Computed values

With DFT (r2SCAN), we obtain for an O atom (bonded to 1 In and 2 Ga; 3.58 Å from the defect) at an O vacancy (charge +2; the missing O was bonded to 2 Ga and 2 Zn; nearest metals Ga at 2.1 Å, Zn at 2.2 Å, Zn at 2.3 Å, Ga at 2.3 Å and In at 3.4 Å) in a-InGaZnO4 model prepared by cooling at 3 K/ps (remark: not checked against measurements; a learned potential made the glass; without the cell's charged background, about 0.2 eV higher per unit of positive charge; with the core hole its sign may differ) an initial-state ΔBE(O 1s) vs. the O mean in the defect-free film of 0.08 eV and an O 1s binding energy shift in the initial-state approximation, relative to the same atom without the defect of 0.41 eV.